Simulation summary

## TiW2Ir [P42/mmc]
TASK results
density of states within about 0.2 eV of the Fermi energy: 0.810 states/eV per atom

## TiTaNb2 [F-43m, #216]
vdW-DF3-opt2 results
density of states within about 0.2 eV of the Fermi energy: 1.790 states/eV per atom
average vF: 4.133 10⁵ m/s

## dimanganese phosphide (Mn2P) [I4/mcm, #140], +1.2% shear deformation between [001] and [110]
HSE06 hybrid DFT results
density of states within about 0.2 eV of the Fermi energy: 0.559 states/eV per atom
strain energy per atom: -3.183 meV/atom
shear stress: 1.412 GPa

## InAl3N2Sb2 [Cm, #8]
r2SCAN meta-GGA results
density of states within about 0.2 eV of the Fermi energy: 0.214 states/eV per atom

## Ga2PSb [R3m]
r2SCAN meta-GGA results
density of states within about 0.2 eV of the Fermi energy: 0.019 states/eV per atom

## ordered Nb0.5Ta1.5Si [Fmm2, #42], at the lattice parameters of HfTa3Si2
DFT-LDA results
density of states within about 0.2 eV of the Fermi energy: 0.612 states/eV per atom

## TaNb2N3 [P4/mmm]
DFT (PBEsol) results
density of states within about 0.2 eV of the Fermi energy: 0.778 states/eV per atom

## ordered In0.75Ga0.25Bi [I-42m, #121], at the lattice parameters of In3GaSb4
r2SCAN meta-GGA results
density of states within about 0.2 eV of the Fermi energy: 0.027 states/eV per atom

## alpha′-Ag3In
r2SCAN meta-GGA results
density of states within about 0.2 eV of the Fermi energy: 0.290 states/eV per atom
average vF: 12.70 10⁵ m/s

## LaAg2Al2 [I4/mmm, #139], biaxially strained by +0.75% in the (110) plane
DFT-LDA results
density of states within about 0.2 eV of the Fermi energy: 0.653 states/eV per atom
strain energy per atom: 0.811 meV/atom
⟨σ∥⟩ (tension positive): 0.848 GPa

## Nb2Ni3 [Immm, #71]
r2SCAN meta-GGA results
density of states within about 0.2 eV of the Fermi energy: 0.752 states/eV per atom

## Nb2WTiSi4 [Pmm2, #25]
BEEF-vdW results
density of states within about 0.2 eV of the Fermi energy: 0.514 states/eV per atom

## Ru3Cu [Pmmm]
HSE06 hybrid DFT results
density of states within about 0.2 eV of the Fermi energy: 0.744 states/eV per atom
average vF: 4.921 10⁵ m/s

## ZrNbSe4 [I-4m2, #119], -0.5% uniaxial deformation along [001]
r2SCAN meta-GGA results
density of states within about 0.2 eV of the Fermi energy: 0.476 states/eV per atom
direction-averaged Drude plasma frequency: 2.554 eV
unscreened plasma energy in the basal plane: 2.897 eV
ρ0λ averaged over transport directions: 28.45 10⁻¹⁶ Ω m²
basal-plane resistivity scaling figure of merit (ρ0λ): 22.50 10⁻¹⁶ Ω m²
ρ0 × λ (∥ c): 60.38 10⁻¹⁶ Ω m²

## TiMoReS6 [Cm], at 3 GPa
HSE06+D3(BJ) results
density of states within about 0.2 eV of the Fermi energy: 0.121 states/eV per atom

## Ga4Cd [C2/m, #12]
OFR2 results
remark: doubtful: it relaxed to a cell whose proportions differ from the given one's by over 8%
density of states within about 0.2 eV of the Fermi energy: 0.303 states/eV per atom

## Ca2LaInN [P4/mmm]
rev-vdW-DF2 results
density of states within about 0.2 eV of the Fermi energy: 1.002 states/eV per atom

## Ba2Ir2RhAuB4 [C222, #21]
rev-vdW-DF2 results
density of states within about 0.2 eV of the Fermi energy: 0.356 states/eV per atom

## YMo2B6 [P6/mmm, #191], at the lattice parameters of YNb2B6
optB86b-vdW results
density of states within about 0.2 eV of the Fermi energy: 0.519 states/eV per atom

## Ga3SeS [P2/m, #10]
optB88-vdW results
density of states within about 0.2 eV of the Fermi energy: 0.264 states/eV per atom

## Hf3BN2 [Immm, #71], biaxially strained by -0.75% in the (001) plane
WC results
density of states within about 0.2 eV of the Fermi energy: 0.238 states/eV per atom

## Heusler TiPd2In
BEEF-vdW results
density of states within about 0.2 eV of the Fermi energy: 0.909 states/eV per atom
average vF: 2.833 10⁵ m/s
Voigt–Reuss–Hill shear modulus: 30.79 GPa
Young's modulus E in the Hill approximation: 85.69 GPa
elastic tensor component C11: 145.0 GPa
elastic tensor component C12: 125.0 GPa

## SrAgO2 [Cmmm]
SG4 results
density of states within about 0.2 eV of the Fermi energy: 0.179 states/eV per atom

## MgAlIn2 [I-4m2], -1.5% biaxial strain in the (001) plane
TM results
density of states within about 0.2 eV of the Fermi energy: 0.393 states/eV per atom
average vF: 12.89 10⁵ m/s
⟨σ∥⟩ (tension positive): -1.434 GPa